Computed values

We ran HSE on Zr$_3$Mg (I4/mmm) (-1.5% biaxial strain in the (001) plane) and found that its wavenumber of the lowest-lying optical phonon at the Brillouin zone centre (negative if imaginary) is 79.64 1/cm.
When AgScSSe (Cm) (-3% biaxial strain in the (010) plane, other dimensions held) is calculated with r²SCAN, the wavenumber of the lowest-lying optical phonon at the Brillouin zone centre (negative if imaginary) is 57.56 1/cm.